Calculated properties

When Sn diffusion along the Σ11 symmetric tilt grain boundary of fcc Rh with boundary plane (113) and tilt axis [11̄0] is calculated with r²SCAN (remark: this method missed its lab check), the segregation energy referenced to the solute's lowest-energy site in bulk Rh (negative values favor segregation) is -0.29 eV. When an unsupported 6-cation-layer Hf₀.₅Zr₀.₅O₂ (001) slab cleaved from the monoclinic P21/c phase (alternate Hf and Zr planes, 2×1 cell, no passivation, 2 In for Hf and 1 V_O per 53 Å² of cell area, dopants in the innermost layers) is calculated with PBEsol on r2SCAN+rVV10 geometries (remark: not checked against measurements), the ΔE_sol per In, C-type In₂O₃ → m-HfO₂ is 0.846 eV per In. We ran B2GP-PLYP-D3(BJ)//ωB97X-D3(BJ) on the gas-phase dissociative electron attachment e⁻ + NbCl4(OtBu) → NbCl3(OtBu) + Cl⁻ (remark: not checked against measurements) and found that its thermodynamic threshold (T = 0 K) is -0.18 eV. We ran r²SCAN on the substitutional Ru-Ti pair (both on Cu sites) in copper (Cu) (space group Fm3̄m) (supercell of 108 sites, pair distance 3.61 Å, ideal sites 3.57 Å apart, 4 shared host neighbours) and found that its atomic magnetic moment of ruthenium is 0.00 μB and its atomic magnetic moment of titanium is 0.00 μB. We ran r²SCAN on an O atom (bonded to 1 In, 1 Ga and 2 Zn; 2.82 Å from the defect) at an O vacancy with one H 3.6 Å away (charge -1; as H on metal; the missing O was bonded to 2 In, 1 Ga and 1 Zn; the metals nearest to the vacant site are Zn at 1.8 Å, In at 1.8 Å, Zn at 2.5 Å, In at 2.7 Å and In at 3.5 Å) in amorphous multicomponent oxide with In, Ga and Zn cations in a mole ratio of 4:1:1 (remark: such values missed their lab check; a learned potential made the glass; it may ionize in a larger cell; metals trap two of the electrons, and in HSE06 such forms are almost never as stable as charge +1) and found that its ¹⁷O NMR quadrupolar coupling parameter C_Q is 3.52 MHz and its EFG asymmetry parameter η is 0.16. We ran HSE06 on cobalt substituting for titanium in rutile (titanium dioxide) (charge -2, spin 3/2, about D2h symmetry, nucleus: O with 2 Ti at 1.86 to 1.87 Å and 1 Co at 2.08 Å, 2.08 Å from the atom with the most spin, mean of 4 alike) and found that its ¹⁷O A-tensor eigenvalue of smallest magnitude is -9.78 MHz, its ¹⁷O principal hyperfine coupling constant (middle by magnitude) is -10.4 MHz, its ¹⁷O principal hyperfine coupling constant (largest in magnitude) is -16.8 MHz and its core-polarization contribution to the ¹⁷O isotropic hyperfine coupling constant is 1.36 MHz. When the transition state of the gas-phase protolysis Cu(dmap)2 + HN(CH3)2 → Cu(N(CH3)2)(dmap) + Hdmap (doublet path; Hdmap: 1-dimethylamino-2-propanol, dmap: 1-dimethylamino-2-propoxide) is calculated with ωB97X-D3(BJ), the absolute frequency of the imaginary mode is 880 cm-1, the q_Hirshfeld (first reactant fragment) is 0.13 e and the integrated spin density on the atoms of reactant 1 is 0.91. When the F_O defect in a-In-Zn-O (In/Zn = 2/1) (at an O site with original bond lengths of 2.09, 2.22 and 2.25 Å (In–O) and 2.47 Å (Zn–O)) is calculated with HSE06 (relaxed in HSE06) (remark: a learned potential made the glass; not checked against measurements; one site in one model; includes a lasting rearrangement of the glass), the Fermi level, counted upwards from the conduction band minimum, at which the ion takes two electrons and parts into a neutral O vacancy and a distant ion (charge +1) is 0.54 eV.